Computed values

gaseous Hhfac⁻, doublet, anion of: hexafluoroacetylacetone (enol) / ωB97X-D3(BJ) / Hirshfeld charge on the O atom that bears no H -0.35 e / lowest Hirshfeld spin population on one F atom 0.01 / highest Hirshfeld spin population on one F atom 0.02 / lowest Hirshfeld spin population on one C atom that bears no H 0.05 / highest Hirshfeld spin population on one C atom that bears no H 0.31 / Hirshfeld spin population on the OH group 0.12